DFT results

Q: What does r²SCAN give for NiAs2O4 (P42/mbc)?
A: The maximum on-site magnetic moment is 1.64 μB, the saturation magnetisation μ_0M_s is 0.00 T and the min(E_non-FM) − E_FM is -12 meV per magnetic atom.

Task: estimate the r2SCAN+rVV10 result for CoNi2Bi2S2 (I2_12_12_1, orthorhombic) (remark: the magnetic order is undecided).
Answer: maximum on-site magnetic moment 0.89 μB, saturation magnetisation μ_0M_s 0.09 T, magnitude of the spin polarization at the Fermi level 24 % and min(E_non-FM) − E_FM 2 meV per magnetic atom

Task: estimate the r²SCAN result for Hf2OsAl3 (P6_3/mmc, hexagonal) (remark: the magnetic order is undecided).
Answer: maximum on-site magnetic moment 0.10 μB, saturation magnetisation μ_0M_s 0.03 T, magnitude of the spin polarization at the Fermi level 4 % and min(E_non-FM) − E_FM 1 meV per magnetic atom

Q: What does r2SCAN+U+rVV10 give for Co2TcO4(OH)3 (P-3, trigonal) (remark: the magnetic order is undecided)?
A: The maximum on-site magnetic moment is 2.64 μB, the saturation magnetisation μ_0M_s is 0.22 T and the min(E_non-FM) − E_FM is 0.0 meV per magnetic atom.

Q: What does r2SCAN+rVV10 give for K8HO3 (R-3m)?
A: The maximum on-site magnetic moment is 0.03 μB, the saturation magnetisation μ_0M_s is 0.02 T and the magnitude of the spin polarization at the Fermi level is 17 %.

Task: estimate the r²SCAN result for Mn2(TeO3)3 (P2_12_12_1, orthorhombic).
Answer: maximum on-site magnetic moment 3.33 μB, saturation magnetisation μ_0M_s 0.50 T and min(E_non-FM) − E_FM 1 meV per magnetic atom

Task: estimate the r²SCAN result for CrRh2Ir4 (C2/m).
Answer: maximum on-site magnetic moment 2.44 μB, saturation magnetisation μ_0M_s 0.00 T, magnitude of the spin polarization at the Fermi level 0.00 % and min(E_non-FM) − E_FM -33.8 meV per magnetic atom

Q: What does r²SCAN give for Li3U3Sb4 (I-43d, cubic) (remark: the magnetic order is undecided)?
A: The maximum on-site magnetic moment is 2.73 μB and the saturation magnetisation μ_0M_s is 0.44 T.

Task: estimate the r2SCAN+U result for Sr5V3O13 (P6_3/m, hexagonal).
Answer: maximum on-site magnetic moment 0.89 μB, saturation magnetisation μ_0M_s 0.00 T and min(E_non-FM) − E_FM -5 meV per magnetic atom

Q: What does r²SCAN give for Y7V8O24 (Cm, monoclinic)?
A: The maximum on-site magnetic moment is 1.41 μB, the saturation magnetisation μ_0M_s is 0.35 T and the min(E_non-FM) − E_FM is 7 meV per magnetic atom.

Task: estimate the HSE06 result for MgTiO2 (R-3m, rhombohedral).
Answer: maximum on-site magnetic moment 1.14 μB and saturation magnetisation μ_0M_s 0.00 T

Q: What does r2SCAN+U give for KBaNiUO6 (P4/nmm, tetragonal)?
A: The maximum on-site magnetic moment is 1.10 μB, the saturation magnetisation μ_0M_s is 0.00 T and the min(E_non-FM) − E_FM is -2 meV per magnetic atom.

Q: What does r²SCAN give for MnFe2Ni (P4/mmm, tetragonal)?
A: The maximum on-site magnetic moment is 3.56 μB, the saturation magnetisation μ_0M_s is 2.39 T, the magnitude of the spin polarization at the Fermi level is 47 % and the min(E_non-FM) − E_FM is 19 meV per magnetic atom.

Task: estimate the r²SCAN result for CdPt2Ru3O12 (Cmmm, orthorhombic).
Answer: maximum on-site magnetic moment 0.97 μB, saturation magnetisation μ_0M_s 0.00 T and magnitude of the spin polarization at the Fermi level 0.00 %

Q: What does r2SCAN+U give for KCr2O4 (P2_1/m, monoclinic) (remark: the magnetic order is undecided)?
A: The maximum on-site magnetic moment is 2.15 μB, the saturation magnetisation μ_0M_s is 0.63 T, the magnitude of the spin polarization at the Fermi level is 100 % and the min(E_non-FM) − E_FM is 0.0 meV per magnetic atom.

Task: estimate the r²SCAN result for Ba16GdSc14AlO40 (Pm, monoclinic) (remark: the magnetic order is undecided).
Answer: maximum on-site magnetic moment 6.78 μB, saturation magnetisation μ_0M_s 0.07 T and min(E_non-FM) − E_FM 0.0 meV per magnetic atom